Computed values

crystal; symmetry; functional; result
CaAu4In2Al; R-3m; r²SCAN; "magnitude of e²qQ/h at the In site 169 MHz; frequency of the uppermost In NQR line 28.2 MHz; aluminum electric field gradient (Vzz) 1.33 ×10²¹ V/m²; asymmetry parameter η of the Al EFG tensor 0.00; magnitude of e²qQ/h at the Al site 4.73 MHz; frequency of the uppermost Al NQR line 1.42 MHz"
Sr2NbWN5; Cmc21; r²SCAN; "4d-projected electron count per Nb site in the occupied bands 3.0; occupied Nb 4d band center relative to the valence band maximum -2.71 eV; 5d-projected electron count per W site in the occupied bands 3.5; occupied W 5d band center relative to the valence band maximum -3.96 eV; 2p-projected electron count per N site in the occupied bands 4.2; occupied N 2p band center relative to the valence band maximum -2.16 eV"
RbCeCoS3; Cmcm; r2SCAN+rVV10; "local magnetic moment on Ce -0.61 μB; local magnetic moment on Co 2.18 μB"
C10H8N2O8Se2V2; P-1; r2SCAN+rVV10; net magnetic moment μ 0.0 μ_B/atom
CsPt(SO4)2; P-1; r²SCAN; average spin moment per Pt atom including induced moments 1 μB
LiBaMnO3; Cmcm; r2SCAN+U; formation energy from the elements -2.4 eV atom⁻¹
Li5Mg2Ag5; C2/m; r²SCAN; "unscreened intraband plasma energy 6.11 eV; minimum unscreened ħω_p over polarizations 5.78 eV; lowest plasmon excitation energy 8.18 eV; plasmonic quality factor −ε1/ε2 at 633 nm 3.2; solar absorptivity of the opaque material 15 %; fraction of daylight transmitted by a 10-nm-thick film 47 %"
Na5H7Se4O18; P-1; r²SCAN; "elastic constant C44 16.0 GPa; elastic constant C55 20.5 GPa; elastic constant C66 15.0 GPa; elastic constant C14 0.7 GPa; elastic constant C15 2.0 GPa; elastic constant C16 -1.1 GPa"
CaMg30NiO32; P4/mmm; r2SCAN+U shifted to the HSE06 gap; "refractive index in the long-wavelength limit 1.69; electronic part of the relative permittivity (εel) 2.86; refractive index at 589 nm 1.71; static electronic birefringence 0.000; birefringence at 589 nm 0.000; Abbe number (νd) 67"
RaHg4; I4/mmm; r²SCAN; "mean atoms-in-molecules (AIM) charge on Ra 1.38 e; mean atoms-in-molecules (AIM) charge on Hg -0.34 e"
In2O(PO4); P-1; r²SCAN; "effective hole mass along a direction 32 degrees from the crystallographic b axis 2.2 m_0; m* of holes at 36° from the a-axis 4.1 m_0; hole effective mass at 11° from the normal to the ab plane 7.2 m_0"
Rb4NaCr3Br12; Im-3m; r2SCAN+U+rVV10; local magnetic moment on Cr 3.38 μB
CaY3Te4; Cmmm; r2SCAN+rVV10; "ε2 at 0.5 eV excluding the intraband (Drude) term 37; ε2 at 0.75 eV excluding the intraband (Drude) term 6.9; ε2 at 1 eV excluding the intraband (Drude) term 2.9; ε2 at 1.25 eV excluding the intraband (Drude) term 2.1; ε2 at 1.5 eV excluding the intraband (Drude) term 1.9; ε2 at 2 eV excluding the intraband (Drude) term 1.9"
CaTi2WO8; C2/m; r²SCAN; "electron effective mass mn* (density of states) 2.1 m_0; electron effective density of states (Nc) at 300 K 7.5e+19 cm^-3; energy difference between the first and second conduction bands 0.17 eV; mh* 2.2 m_0; density-of-states mass md* for holes 2.2 m_0; effective density of states in the valence band at 300 K 8e+19 cm^-3"
Cs3CeY2Se6; C2/m; r2SCAN+rVV10; "5p-projected electron count per Cs site in the occupied bands 6.0; occupied Cs 5p band center relative to the valence band maximum -9.58 eV; 5d-projected electron count per Ce site in the occupied bands 1.7; 4f-projected electron count per Ce site in the occupied bands 1.2; occupied Ce 4f band center relative to the valence band maximum -0.21 eV; 4d-projected electron count per Y site in the occupied bands 1.7"
Ti3InC; Cmcm; r²SCAN; formation energy from the elements -0.6 eV atom⁻¹